Calculated properties

* orthorhombic Ti$_2$CoNiGe$_2$ (Pmn2$_1$, orthorhombic): GGA-PBE largest Co–ligand distance in the first coordination shell 2.407 Å